With r²SCAN, we obtain for a Zn atom (neighbours O at 1.96, 2.02 and 2.03 Å; H at 1.61 Å; nearest metal Zn at 2.65 Å; 1.61 Å from the defect) at an O vacancy holding one H (charge -1; as H on metal; the missing O was bonded to 2 In, 1 Ga and 1 Zn; nearest metals In at 1.3 Å, In at 2.1 Å, Ga at 2.3 Å, Zn at 2.7 Å and Ga at 3.4 Å) in amorphous InGaZnO4 quenched at 3 K/ps (remark: such values missed their lab check; a learned potential made the glass; metals trap two of the electrons, and in HSE06 such forms are almost never as stable as charge +1) an electric quadrupole interaction constant C_Q(⁶⁷Zn) of -14.4 MHz and an EFG tensor asymmetry of 0.26.